compound  space group  theory  result
C4H12N2O8P2Zn2  P-1  r2SCAN+rVV10  n(N 2p) per atom summed over filled states 3.7; VBM-referenced center of mass of the occupied N 2p partial DOS -7.02 eV; n(H 1s) per atom summed over filled states 0.6; VBM-referenced center of mass of the occupied H 1s partial DOS -5.81 eV; n(Zn 3d) per atom summed over filled states 9.9; VBM-referenced center of mass of the occupied Zn 3d partial DOS -3.95 eV
AlRhSc4Zn2  R-3m  r²SCAN  n(Sc 3d) per atom summed over filled states 2.0; occupied Sc 3d band centre relative to EF -1.85 eV; n(Rh 4d) per atom summed over filled states 8.4; occupied Rh 4d band centre relative to EF -2.78 eV; n(Zn 3d) per atom summed over filled states 9.9; occupied Zn 3d band centre relative to EF -7.36 eV
BiY2  P4/nmm  r2SCAN+rVV10  n(Y 4d) per atom summed over filled states 2.1; occupied Y 4d band centre relative to EF -1.68 eV; n(Bi 6s) per atom summed over filled states 1.6; occupied Bi 6s band centre relative to EF -11.48 eV; n(Bi 6p) per atom summed over filled states 3.8; occupied Bi 6p band centre relative to EF -3.13 eV
AgGa6Al3  Cmc21  r²SCAN  n(Al 3p) per atom summed over filled states 2.0; occupied Al 3p band centre relative to EF -4.17 eV
C14H18F6N2O2  P-1  r2SCAN+rVV10  n(N 2p) per atom summed over filled states 3.3; VBM-referenced center of mass of the occupied N 2p partial DOS -4.71 eV; n(F 2p) per atom summed over filled states 5.1; VBM-referenced center of mass of the occupied F 2p partial DOS -6.02 eV
LaNO4  Pcca  r2SCAN+rVV10  n(O 2p) per atom summed over filled states 4.5; VBM-referenced center of mass of the occupied O 2p partial DOS -2.67 eV
InHfF5  P21/c  r²SCAN  n(In 5s) per atom summed over filled states 1.8; VBM-referenced center of mass of the occupied In 5s partial DOS -1.18 eV; n(In 5p) per atom summed over filled states 0.5; VBM-referenced center of mass of the occupied In 5p partial DOS -3.63 eV; n(Hf 5d) per atom summed over filled states 1.4; VBM-referenced center of mass of the occupied Hf 5d partial DOS -5.71 eV
Mg5Rh4Zn  P4/mmm  r²SCAN  n(Rh 4d) per atom summed over filled states 8.9; occupied Rh 4d band centre relative to EF -1.85 eV; n(Zn 3d) per atom summed over filled states 10; occupied Zn 3d band centre relative to EF -7.66 eV
MnRbSbTe3  P2_1/m  r2SCAN+rVV10  n(Rb 4p) per atom summed over filled states 6.0; VBM-referenced center of mass of the occupied Rb 4p partial DOS -11.33 eV; n(Mn 3d) per atom summed over filled states 5.4; VBM-referenced center of mass of the occupied Mn 3d partial DOS -3.06 eV; n(Sb 5s) per atom summed over filled states 1.9; VBM-referenced center of mass of the occupied Sb 5s partial DOS -8.37 eV
KVO2(SO4)·H2O  P2_12_12_1  r²SCAN  n(K 3p) per atom summed over filled states 6.0; VBM-referenced center of mass of the occupied K 3p partial DOS -10.73 eV; n(V 3d) per atom summed over filled states 2.9; VBM-referenced center of mass of the occupied V 3d partial DOS -3.38 eV; n(H 1s) per atom summed over filled states 0.3; VBM-referenced center of mass of the occupied H 1s partial DOS -6.81 eV
Ni3Pd2AuSe8  R3m  r²SCAN  n(Se 4p) per atom summed over filled states 4.4; occupied Se 4p band centre relative to EF -3.98 eV
Ba12GaSi3S20  Pm  r2SCAN+rVV10  n(Ba 5p) per atom summed over filled states 6.0; VBM-referenced center of mass of the occupied Ba 5p partial DOS -12.11 eV; n(Ga 4s) per atom summed over filled states 0.9; VBM-referenced center of mass of the occupied Ga 4s partial DOS -8.07 eV; n(Ga 4p) per atom summed over filled states 1.9; n(Si 3p) per atom summed over filled states 2.3
K2S6Sc2Sn  C2/m  r2SCAN+rVV10  n(S 3p) per atom summed over filled states 4.9; VBM-referenced center of mass of the occupied S 3p partial DOS -1.73 eV
AgPtY2  Fm-3m  r²SCAN  n(Y 4d) per atom summed over filled states 2.1; occupied Y 4d band centre relative to EF -2.45 eV; n(Pt 5d) per atom summed over filled states 9.0; occupied Pt 5d band centre relative to EF -3.42 eV; n(Ag 4d) per atom summed over filled states 9.7; occupied Ag 4d band centre relative to EF -5.51 eV
Co8Nb3Zr  P3m1  r²SCAN  n(Zr 4d) per atom summed over filled states 3.2; occupied Zr 4d band centre relative to EF -2.68 eV; n(Nb 4d) per atom summed over filled states 4.4; occupied Nb 4d band centre relative to EF -2.33 eV; n(Co 3d) per atom summed over filled states 7.7; occupied Co 3d band centre relative to EF -2.69 eV
hexagonal perovskite BaLa4O15Ti4  -  r²SCAN  n(Ba 5p) per atom summed over filled states 5.9; VBM-referenced center of mass of the occupied Ba 5p partial DOS -9.80 eV; n(La 5d) per atom summed over filled states 1.1; VBM-referenced center of mass of the occupied La 5d partial DOS -2.48 eV; n(La 4f) per atom summed over filled states 0.2; VBM-referenced center of mass of the occupied La 4f partial DOS -1.54 eV
BiO2Sm2  I4/mmm  r²SCAN  n(Sm 5d) per atom summed over filled states 1.4; occupied Sm 5d band centre relative to EF -4.30 eV; n(Bi 6s) per atom summed over filled states 1.8; occupied Bi 6s band centre relative to EF -10.51 eV; n(Bi 6p) per atom summed over filled states 3.8; occupied Bi 6p band centre relative to EF -1.85 eV
AcNp3O12Tl4  C2/m  r2SCAN+U  n(Ac 5f) per atom summed over filled states 0.5; VBM-referenced center of mass of the occupied Ac 5f partial DOS -3.25 eV; n(Np 6d) per atom summed over filled states 1.7; VBM-referenced center of mass of the occupied Np 6d partial DOS -4.01 eV; n(Np 5f) per atom summed over filled states 3.6; VBM-referenced center of mass of the occupied Np 5f partial DOS -1.87 eV
C14H19NO4  P21  r2SCAN+rVV10  n(C 2p) per atom summed over filled states 2.8; VBM-referenced center of mass of the occupied C 2p partial DOS -4.14 eV; n(H 1s) per atom summed over filled states 0.7; VBM-referenced center of mass of the occupied H 1s partial DOS -4.87 eV; n(O 2p) per atom summed over filled states 4.7; VBM-referenced center of mass of the occupied O 2p partial DOS -3.43 eV
La2Pd4AuAs3  P-4m2  r²SCAN  n(Au 5d) per atom summed over filled states 9.7; occupied Au 5d band centre relative to EF -4.59 eV; n(As 4s) per atom summed over filled states 1.6; occupied As 4s band centre relative to EF -11.54 eV; n(As 4p) per atom summed over filled states 3.6; occupied As 4p band centre relative to EF -3.68 eV
Ca2MgSi2  P4/mbm  r²SCAN  n(Si 3p) per atom summed over filled states 3.8; occupied Si 3p band centre relative to EF -2.10 eV
Ca3AgGa  Cmcm  r²SCAN  n(Ag 4d) per atom summed over filled states 9.9; occupied Ag 4d band centre relative to EF -4.87 eV; n(Ga 4s) per atom summed over filled states 1.7; occupied Ga 4s band centre relative to EF -5.75 eV; n(Ga 4p) per atom summed over filled states 3.4; occupied Ga 4p band centre relative to EF -1.18 eV
V4Ru5Ge  P4/mmm  r²SCAN  n(Ge 4p) per atom summed over filled states 2.7; occupied Ge 4p band centre relative to EF -5.21 eV
F6IrSr  Fm-3m  r²SCAN  n(Ir 5d) per atom summed over filled states 6.4; VBM-referenced center of mass of the occupied Ir 5d partial DOS -3.27 eV; n(F 2p) per atom summed over filled states 5.6; VBM-referenced center of mass of the occupied F 2p partial DOS -4.57 eV
O6SbSr2Tl  P2_1/c  r²SCAN  n(Sb 5p) per atom summed over filled states 1.1; VBM-referenced center of mass of the occupied Sb 5p partial DOS -3.90 eV; n(O 2p) per atom summed over filled states 5.1; VBM-referenced center of mass of the occupied O 2p partial DOS -1.57 eV
Ba2In7Pd  P-4m2  r²SCAN  n(Ba 5p) per atom summed over filled states 6.0; occupied Ba 5p band centre relative to EF -14.00 eV; n(Pd 4d) per atom summed over filled states 9.5; occupied Pd 4d band centre relative to EF -2.47 eV; n(In 5s) per atom summed over filled states 1.1; occupied In 5s band centre relative to EF -5.72 eV
K2TiSi6O15  Cc  r²SCAN  n(O 2p) per atom summed over filled states 5.2; VBM-referenced center of mass of the occupied O 2p partial DOS -2.81 eV
Pt4Sb3SnSr2  P-4m2  r²SCAN  n(Sb 5s) per atom summed over filled states 1.7; occupied Sb 5s band centre relative to EF -10.13 eV; n(Sb 5p) per atom summed over filled states 3.6; occupied Sb 5p band centre relative to EF -3.95 eV
Ba2GaTe  Cmcm  r2SCAN+rVV10  n(Ba 5p) per atom summed over filled states 6.0; occupied Ba 5p band centre relative to EF -14.25 eV; n(Ga 4s) per atom summed over filled states 1.5; occupied Ga 4s band centre relative to EF -5.42 eV; n(Ga 4p) per atom summed over filled states 2.7; occupied Ga 4p band centre relative to EF -1.19 eV
BNi2Rh4Sc2  I4/mmm  r²SCAN  n(B 2p) per atom summed over filled states 2.5; occupied B 2p band centre relative to EF -4.59 eV
C2H6MnO6S  Fddd  r2SCAN+U+rVV10  n(Mn 3d) per atom summed over filled states 5.2; VBM-referenced center of mass of the occupied Mn 3d partial DOS -1.80 eV; n(H 1s) per atom summed over filled states 0.6; VBM-referenced center of mass of the occupied H 1s partial DOS -5.85 eV; n(C 2p) per atom summed over filled states 2.8; VBM-referenced center of mass of the occupied C 2p partial DOS -5.70 eV
Cs2Hg2I4Br2·H2O  Pc  r2SCAN+rVV10  n(H 1s) per atom summed over filled states 0.4; VBM-referenced center of mass of the occupied H 1s partial DOS -7.33 eV; n(I 5p) per atom summed over filled states 5.5; VBM-referenced center of mass of the occupied I 5p partial DOS -1.07 eV; n(Br 4p) per atom summed over filled states 5.7; VBM-referenced center of mass of the occupied Br 4p partial DOS -1.38 eV